[RPBE on r2SCAN geometries] tungsten(IV) selenide, W recoil, 2H, 6-fold Se-coordinated PKA, 150 atoms, T = 0 K, r2SCAN+rVV10 lattice constants, PKA direction [-1 0.52 0.48 0.11] at 36° to a bond, impact parameter 0.9 Å on the W atom 3.2 Å ahead, one run, E_PKA = 51.4 eV (remark: not checked against measurements): potential energy over the perfect crystal's (at the trajectory's highest frame) = 36.85 eV
[r²SCAN] AlAs (space group F-43m), recoiling As atom, bonded to 4 Al, 144-atom cell at 0 K, kicked along [0.75 0.4 1], 54° from pointing at a bonded neighbour, on a line that passes 1.4 Å from the As atom 3.8 Å ahead, one trajectory after a recoil of 17.2 eV (remark: not checked against measurements): potential energy over the perfect crystal's (at the trajectory's highest frame) = 14.28 eV